Calculated properties

Within GGA-PBE, NaVOH3 (P-1) (remark: not the ground state) is found to have a net magnetic moment of 0.2 μB per atom.

CrNbO4 (Cmcm) (on the lattice of CrVO4) was studied in GGA-PBE, where its net magnetic moment equals 0.5 μB per atom.

the tungsten titanium vanadium oxide W2TiVO8 (Immm) (-2.4% biaxial strain parallel to (001)) was studied in HSE (remark: not the ground state), where its net magnetic moment equals 0.2 μB per atom.

A two-dimensional crystal of cobalt bromide CoBr2 was studied in HSE, where its net magnetic moment equals 1.0 μB per atom.

intermetallic RhCu (Pmma) was studied in GGA-PBE, where its net magnetic moment equals 0.4 μB per atom.

Within r²SCAN, the bismuth ruthenium aluminum oxide Bi2RuAlO6 (I4/m) is found to have a net magnetic moment of 0.1 μB per atom.

spinel CuGa2O4 (Fd-3m) was studied in GGA-PBE, where its net magnetic moment equals 0.1 μB per atom.

Within GGA-PBE, gamma′-TiCo3 is found to have a net magnetic moment of 0.7 μB per atom.

Hf3Ni4Ge2Si2 (Immm) was studied in GGA-PBE, where its net magnetic moment equals 0.0 μB per atom.

Within vdW-DF-C09, H2NiO2 (P-3m1) (+1.5% biaxial strain in the (0001) plane) is found to have a net magnetic moment of 0.4 μB per atom.

Within PBE+U, the strontium cobalt iridium oxide SrCo3Ir4O12 (Im-3) is found to have a net magnetic moment of 0.3 μB per atom.

Within optB86b-vdW, intermetallic ScMn6Sn6 (P6/mmm) (↑↓↑↓ spin stacking of (10-11) planes) is found to have a net magnetic moment of 0.0 μB per atom.

Within GGA-PBE, intermetallic Ni2Cd6Zn5 (I-43m) is found to have a net magnetic moment of 0.0 μB per atom.

intermetallic MnFeNi6 (P4/mmm) was studied in DFT-LDA, where its net magnetic moment equals 1.1 μB per atom.

Within GGA-PBEsol, the vanadium tantalum niobium oxide V2TaNbO8 (C2/m) is found to have a net magnetic moment of 0.3 μB per atom.

Within r²SCAN, CoNi3Ag2Sn2 (Pm) is found to have a net magnetic moment of 0.3 μB per atom.

Co4InBi (P-6m2) was studied in r²SCAN, where its net magnetic moment equals 0.9 μB per atom.

intermetallic PtNi2Cu (P-6m2) was studied in GGA-PBE, where its net magnetic moment equals 0.3 μB per atom.

Within GGA-PBE, CsMnBi (P4/nmm) is found to have a net magnetic moment of 0.0 μB per atom.

Within GGA-PBEsol, intermetallic MnFeCo6 (P4/mmm) (3 GPa) is found to have a net magnetic moment of 0.7 μB per atom.

C14 ZrFe2 (P6_3/mmc) (4.5 GPa) was studied in LDA (VWN), where its net magnetic moment equals 0.9 μB per atom. When ZrFe2 (cubic Laves, Fd-3m) at ambient pressure is measured, the saturation moment per atom is 1.04 μB (polycrystal, 4.2 K, saturation magnetization).

intermetallic SrMnBi2 (I-4m2) (+1.5% strain applied along the [110] axis) was studied in r²SCAN, where its net magnetic moment equals 0.0 μB per atom.

Within revPBE, YMn2Sb2 (P-3m1) is found to have a net magnetic moment of 0.0 μB per atom.

Within PBE+U, the tin iron fluoride SnFe2F6 (P4_2/mnm) is found to have a net magnetic moment of 0.0 μB per atom.

Within revPBE, LiFeF3 (P213) is found to have a net magnetic moment of 0.8 μB per atom.

Within optB88-vdW, intermetallic TiCd2 (P6_3/mmc) is found to have a net magnetic moment of 0.5 μB per atom.

the cobalt titanium oxide CoTiO3 (R-3) (+1.5% biaxial strain parallel to (10-10)) was studied in GGA-PBE, where its net magnetic moment equals 0.6 μB per atom.

Within GGA-PBEsol, CrFePt2 (Pmmm) is found to have a net magnetic moment of 0.0 μB per atom.

the manganese iron boride MnFe3B4 (Pm) (+1% biaxial strain parallel to (001)) was studied in GGA-PBE, where its net magnetic moment equals 0.7 μB per atom.

Cr2O3 (R-3c) was studied in TASK, where its net magnetic moment equals 0.0 μB per atom.

Within r²SCAN, intermetallic Ni3Al2 (P4/mmm) (+2.25% biaxial strain parallel to (001)) is found to have a net magnetic moment of 0.1 μB per atom.

Within PBE+U, the gadolinium iron carbide GdFe12C6 (R-3m) is found to have a net magnetic moment of 0.4 μB per atom.